SG4 predicts that Cu2CdPbS2Se2 in C2 (+1.2% shear strain between [010] and [100]) has a mean density of states in a window of roughly ±0.2 eV centred on EF of 0.239 states/eV per atom, a strain energy of 0.263 meV atom⁻¹ and a τ of 0.303 GPa.
HSE06 hybrid DFT gives TaZnGe2 in No. 123 a mean density of states in a window of roughly ±0.2 eV centred on EF of 0.347 states/eV per atom and an average Fermi velocity of 8.625 10⁵ m/s.
WC predicts that Pt2GeSi in Fm-3m has a mean density of states in a window of roughly ±0.2 eV centred on EF of 0.387 states/eV per atom and an average Fermi velocity of 8.795 10⁵ m/s.
PBEsol+SOC predicts that ScAu4 in I4/m has a mean density of states in a window of roughly ±0.2 eV centred on EF of 0.285 states/eV per atom.
HSE06 hybrid DFT predicts that Nb2Pd in No. 140 ((001) plane strained biaxially by -0.8%) has a mean density of states in a window of roughly ±0.2 eV centred on EF of 0.858 states/eV per atom, a strain energy of 2.650 meV atom⁻¹ and an average in-plane normal stress (+ tensile, − compressive) of -3.188 GPa.
DFT (PBEsol) gives MgTiPt6 in No. 123 a mean density of states in a window of roughly ±0.2 eV centred on EF of 0.628 states/eV per atom, a Hill shear modulus of 111.9 GPa, an E_VRH of 290.2 GPa, a single-crystal elastic constant C11 of 350.5 GPa, a single-crystal elastic constant C12 of 181.1 GPa and a single-crystal elastic constant C13 of 183.9 GPa.
DFT-LDA predicts that Sb2Al3P5 in I-4m2 (at 3 GPa) has a mean density of states in a window of roughly ±0.2 eV centred on EF of 0.149 states/eV per atom.
N12 predicts that Sc4SbTe4 in No. 12 (uniaxial strain ∥ [001]: -3%, transverse dimensions constant) has a mean density of states in a window of roughly ±0.2 eV centred on EF of 0.313 states/eV per atom, a strain energy of 6.386 meV atom⁻¹ and a uniaxial tensile stress (negative in compression) of -2.562 GPa.
v2-sregTM gives Hf3Co2In3 in No. 189 a mean density of states in a window of roughly ±0.2 eV centred on EF of 0.490 states/eV per atom.
MS2 predicts that TiV2TaSi4 in No. 25 has a mean density of states in a window of roughly ±0.2 eV centred on EF of 0.476 states/eV per atom.
r2SCAN meta-GGA predicts that Ba2As in No. 139 ((100) plane strained biaxially by -1.5%) has a mean density of states in a window of roughly ±0.2 eV centred on EF of 0.547 states/eV per atom, a strain energy of 3.866 meV atom⁻¹ and an average in-plane normal stress (+ tensile, − compressive) of -1.131 GPa.
r2SCAN+SOC gives TiCuZnAl in No. 216 (cell parameters taken from TiPdZnAl) a mean density of states in a window of roughly ±0.2 eV centred on EF of 0.487 states/eV per atom and an average Fermi velocity of 3.648 10⁵ m/s.
r2SCAN meta-GGA predicts that InGa2N2As in No. 156 ((10-10) plane strained biaxially by +1.2%) has a mean density of states in a window of roughly ±0.2 eV centred on EF of 0.089 states/eV per atom, a strain energy of 3.172 meV atom⁻¹ and an average in-plane normal stress (+ tensile, − compressive) of 2.531 GPa.
DFT-LDA gives Pd2In3 in No. 164 a mean density of states in a window of roughly ±0.2 eV centred on EF of 0.290 states/eV per atom.
optB88-vdW predicts that Hf3TiCN2 in No. 107 has a mean density of states in a window of roughly ±0.2 eV centred on EF of 0.516 states/eV per atom.
DFT-LDA predicts that PbSi3Ge4 in R3m has a mean density of states in a window of roughly ±0.2 eV centred on EF of 0.133 states/eV per atom.
DFT-LDA predicts that CdN2 in No. 191 has a mean density of states in a window of roughly ±0.2 eV centred on EF of 0.265 states/eV per atom and an average Fermi velocity of 3.549 10⁵ m/s.
r2SCAN meta-GGA predicts that Sr2Au in No. 225 has a mean density of states in a window of roughly ±0.2 eV centred on EF of 1.059 states/eV per atom, an average Fermi velocity of 3.633 10⁵ m/s, a free-carrier plasma energy averaged over all directions of 3.436 eV and a direction-averaged resistivity scaling figure of merit (ρ0λ) of 17.91 10⁻¹⁶ Ω m².
HSE06 hybrid DFT gives MoRu3RhAl3 in No. 38 a mean density of states in a window of roughly ±0.2 eV centred on EF of 0.066 states/eV per atom.
r2SCAN meta-GGA predicts that dizirconium carbide (Zr2C) in No. 162 has a mean density of states in a window of roughly ±0.2 eV centred on EF of 0.951 states/eV per atom.
r2SCAN meta-GGA gives NbCu2 in No. 139 a mean density of states in a window of roughly ±0.2 eV centred on EF of 0.698 states/eV per atom and an average Fermi velocity of 5.874 10⁵ m/s.
optPBE-vdW predicts that Nb2Ge3 in I4/mmm (on the lattice of W2Ge3) has a mean density of states in a window of roughly ±0.2 eV centred on EF of 0.515 states/eV per atom.
OFR2 gives ScMnCo4 in F-43m a mean density of states in a window of roughly ±0.2 eV centred on EF of 1.000 states/eV per atom, a near-EF spin polarization of -73.05 % and a max. atomic spin moment ms of 3.660 Bohr magnetons.
DFT (PBEsol) predicts that MgNb2Ni3 in No. 123 (cell parameters taken from MgNb2Ir3) has a mean density of states in a window of roughly ±0.2 eV centred on EF of 1.030 states/eV per atom.